1. triclinic Ag3RuS8 (P1): optB86b-vdW ρ_calc 4.74 g/cm³, E_hull (compound itself excluded from the hull) 195 meV per atom, density of states at the Fermi level 0.23 per eV per atom
2. orthorhombic ordered Rb0.25K0.5Li0.25Ge0.75Si0.25 (Pnma), (001) face: DFT (r2SCAN) surface formation energy 0.3 J m-2
3. monoclinic FeGaPo2 (P2/c): DFT (r2SCAN) ρ_calc 7.17 g/cm³, cohesive energy per atom 3.03 eV/atom
4. orthorhombic ZrMoMn (Imma), double counting: fixed, kelvin: 600: PBEsol+DMFT at 600 K with a fixed double counting share of the density of states projected onto magnetic ions at the poorer gap edge in dynamical mean-field theory (0 if there is no gap or a wide band sets it) 0.00 %
5. HfTi4Mn2 (R-3m): DFT (r2SCAN) ρ_calc 7.19 g/cm³, E_hull (compound itself excluded from the hull) 64 meV per atom, cohesive energy per atom 4.53 eV/atom, density of states at the Fermi level 0.75 per eV per atom
6. hexagonal Li2NiMo3N6 (P6_322): DFT (r2SCAN) (remark: the magnetic order is undecided) largest atomic magnetic moment 1.21 μB, magnetization 0.14 T, magnitude of the spin polarisation P at the Fermi energy 27 %, energy of the lowest non-ferromagnetic order relative to the ferromagnetic state 1 meV per magnetic atom
7. trigonal FeRu3Al2 (P-3m1): DFT (r2SCAN) volume per atom 13 Å³/atom
8. orthorhombic Ca2RuNbO7 (Ima2): DFT (r2SCAN) largest atomic magnetic moment 1.58 μB, magnetization 0.00 T, energy of the lowest non-ferromagnetic order relative to the ferromagnetic state -29 meV per magnetic atom
9. metacinnabar (mercury sulfide): the relaxation of a second structure type (r2SCAN+rVV10) calculated Kohn–Sham gap of the rocksalt phase 0.00 eV
10. Be(NO3)F (P212121): r2SCAN+rVV10 compression modulus 11 GPa
11. Mo2N (P63/mmc): DFT (r2SCAN) ρ_calc 9.48 g/cm³, cohesive energy per atom 5.69 eV/atom, density of states at the Fermi level 0.804 per eV per atom [measured: Mo2N (fcc, Fm-3m): density = 9.46 g/cm³]
12. monoclinic LiMg2CoFeS5 (C2): DFT (r2SCAN) ρ_calc 2.67 g/cm³, E_hull (compound itself excluded from the hull) 54 meV per atom, cohesive energy per atom 4.02 eV/atom
13. rhombohedral Ba3In4O9 (R32): hybrid DFT (HSE06) calculated electronic band gap 3.1 eV
14. InRuO3 (Pnma): r2SCAN+rVV10 formation energy from the elements -1.4 eV/atom
15. WBi (P-3m1): r2SCAN+rVV10 ρ_calc 12.84 g/cm³, E_hull (compound itself excluded from the hull) 63 meV per atom, cohesive energy per atom 5.41 eV/atom, density of states at the Fermi level 0.29 per eV per atom
16. PbHgO3 (R-3): DFT (r2SCAN) magnetic moment per atom 0.0 Bohr magnetons per atom
17. rhombohedral Rb2ScSbSe4 (R-3m): G0W0 with spin-orbit coupling calculated electronic band gap 1.7 eV
18. orthorhombic Mo16Co13Si19 (Amm2): DFT (r2SCAN) ρ_calc 8.09 g/cm³, E_hull (compound itself excluded from the hull) 35 meV per atom, cohesive energy per atom 5.40 eV/atom, density of states at the Fermi level 0.50 per eV per atom
19. orthorhombic ZnGe2(NH3)2(CH3)2S4 (I2_12_12_1): hybrid DFT (HSE06) formation energy from the elements -0.4 eV/atom
20. Sc3TiW6Si8 (P21): DFT-PBEsol modulus of elasticity in shear 107 GPa, E-modulus 273 GPa
21. monoclinic SrFe2O5 (Pm): r2SCAN+U volume per atom 12 Å³/atom
22. monoclinic CaBi2SiO6 (C2/c): DFT (r2SCAN) volume per atom 15 Å³/atom
23. tetragonal CrRuSbO6 (P4_2nm): r2SCAN+U magnetic moment per atom 0.1 Bohr magnetons per atom
24. monoclinic ordered PrMn2Ge0.25Si0.75C (Pm): DFT-PBEsol (remark: 4f moments left out; the magnetic order is undecided) magnetic moment per atom 0.0 Bohr magnetons per atom